{"compound": "clean Si(001)-2×1, strained by −1.5% in its plane", "system": "neutral C atom on Si's site, 2.29 nm² supercell", "method": "r²SCAN+rVV10", "Hirshfeld charge of the C atom (in the top atomic layer) [e]": -0.32, "Hirshfeld charge of the C atom (in the second atomic layer) [e]": -0.28, "Hirshfeld charge of the C atom (in the third atomic layer (between the dimer rows)) [e]": -0.26, "Hirshfeld charge of the C atom (in the third atomic layer (under a dimer row)) [e]": -0.28, "Hirshfeld charge of the C atom (in the fourth atomic layer (between the dimer rows)) [e]": -0.26, "Hirshfeld charge of the C atom (in the fourth atomic layer (under a dimer row)) [e]": -0.28}